Calculated properties

Compound	Space group	System	Method	Remark	Result
BiSbTe3	P2/m, no. 10	P_Te, an ordered alloy, on the 2n site with 1 Sb + 2 Bi neighbours at a mean 3.04 Å	r²SCAN+rVV10 with HSE06 band edges	this method missed its lab check	highest stable defect charge state 0.00 e; minimum stable charge q_min -1 e
hexagonal CdS	-	K_i	DD-RSH-CAM	a lower state may be missing; this method missed its lab check	highest stable defect charge state 1 e; minimum stable charge q_min 0.00 e
Dy2O3	Ia-3, no. 206	As_O	DD-RSH-CAM	the carriers may be the host's own; a charge may not be stable; a further charge may be stable; this method missed its lab check	highest stable defect charge state 7 e
rock-salt PbSe	-	O_i	r²SCAN+rVV10 with HSE06 band edges	a further charge may be stable; a lower state may be missing; this method missed its lab check	highest stable defect charge state 0.00 e; minimum stable charge q_min -2 e
luzonite Ga3AlAs4	P-43m	interstitial Cl, an ordered alloy	r²SCAN with HSE06 band edges	a lower state may be missing	highest stable defect charge state 1 e; minimum stable charge q_min -1 e
ordered Mg0.75Cd0.25Te	P-43m, no. 215	As_Te, an ordered alloy	DD-RSH-CAM	a charge may not be stable; a further charge may be stable; this method missed its lab check	highest stable defect charge state 3 e
ordered ZnSe0.25S0.75	P-43m, no. 215	Ru_Zn, an ordered alloy	r²SCAN with HSE06 band edges	-	highest stable defect charge state 2 e; minimum stable charge q_min -1 e
ordered Mg0.125Zn0.875Se	F-43m, no. 216	H_Se, an ordered alloy, on the 16e site with 3 Zn + 1 Mg neighbours at a mean 2.47 Å	DD-RSH-CAM	this method missed its lab check	highest stable defect charge state 1 e; minimum stable charge q_min -1 e
tetragonal ZrO2	-	Ce_Zr	r²SCAN with HSE06 band edges	a further charge may be stable; not checked against measurements	highest stable defect charge state 0.00 e
cubic GaP	-	Mn_Ga	HSE06	this method missed its lab check	highest stable defect charge state 0.00 e; minimum stable charge q_min -1 e
galena (PbS)	Fm-3m, no. 225	Si_Pb	HSE06	this method missed its lab check	highest stable defect charge state 2 e; minimum stable charge q_min 0.00 e
Ge4SeS3	P-1	Re on Ge's site, an ordered alloy, on the 2i site with 2 S + 1 Se neighbours at a mean 2.48 Å	DD-RSH-CAM	-	highest stable defect charge state 1 e; minimum stable charge q_min -1 e
cubic boron nitride	-	Er substituting for B	DD-RSH-CAM	-	highest stable defect charge state 1 e; minimum stable charge q_min 0.00 e
rhombohedral LaAlO3	-	Mo_Al	r²SCAN with HSE06 band edges	-	highest stable defect charge state 3 e; minimum stable charge q_min -1 e
2H-MoSe2	-	Ti_i	r²SCAN+rVV10 with HSE06 band edges	a lower state may be missing; a further charge may be stable	highest stable defect charge state 2 e; minimum stable charge q_min 0.00 e
orthorhombic Sb2Se3	Pnma, no. 62	As_i	HSE06	a lower state may be missing; a further charge may be stable; this method missed its lab check	highest stable defect charge state 3 e